Computed values

Formula; Space group; System; Functional; Remark; Result
NiAlGe; F-43m; +2.4% uniaxial strain along [110]; WC; -; "density of states within about 0.2 eV of the Fermi energy 0.346 states/eV per atom; ⟨vF⟩ 8.690 10⁵ m/s"
moncheite (PtTe₂); -; -0.5% strain applied along the [112̄0] axis; LDA; -; "density of states within about 0.2 eV of the Fermi energy 0.429 states/eV per atom; ⟨vF⟩ 6.024 10⁵ m/s; energy relative to the unstrained structure 0.221 meV per atom; σ (uniaxial, tension positive) -0.503 GPa"
monoclinic Ca₄Cu₃AuGa₂; Cm; under biaxial strain of +2% in the (001) plane; HSE; -; "density of states within about 0.2 eV of the Fermi energy 0.354 states/eV per atom; energy relative to the unstrained structure 5.827 meV per atom; ⟨σ∥⟩ (tension positive) 2.029 GPa"
orthorhombic RuIrO₄; Cmmm; -; HSE; -; density of states within about 0.2 eV of the Fermi energy 0.317 states/eV per atom
orthorhombic Co₃Al₂Ge₂; Immm; at the lattice parameters of Co₃Ga₂Ge₂; LDA; -; density of states within about 0.2 eV of the Fermi energy 0.507 states/eV per atom
rhombohedral PdRuF₆; R3̄; (0001) in-plane biaxial strain of +1%, no out-of-plane cell relaxation; GGA-PBEsol; doubtful: two programs disagree under PBEsol; "density of states within about 0.2 eV of the Fermi energy 0.788 states/eV per atom; energy relative to the unstrained structure 0.551 meV per atom"
tetragonal Nb₂Co; I4/mmm; -; LAK; -; "density of states within about 0.2 eV of the Fermi energy 0.732 states/eV per atom; ⟨vF⟩ 3.570 10⁵ m/s; spin polarization near the Fermi level 19.14 %; max. atomic spin moment ms 1.777 μB"
trigonal MgCuInSn; P3m1; -; SOGGA; -; density of states within about 0.2 eV of the Fermi energy 0.269 states/eV per atom